Simulation summary

Q: What does PBEsol give for the band of the bend of OH bonded to Si (the highest in wavenumber of 3 such; one mode per cell) at the reacting site after the step O-H* + O-MoOCl3* → (O)2MoOCl2* + HCl (earlier: MoOCl4 binds at O-H and loses Cl as HCl) on amorphous SiO2 with 4.1 OH per nm² (1.5 nm² cell) (remark: not checked against measurements; one small patch, and a learned potential made the glass; another conformer than in r2SCAN+rVV10; the product may have lower forms; rough, from few k-points)?
A: The infrared intensity (per cell, summed over both in-plane directions) is 180 km/mol.